Formula, Space group, Method, Heat of formation [eV/atom]
Ni₄Pt₇, P-1, r2SCAN meta-GGA, -0.09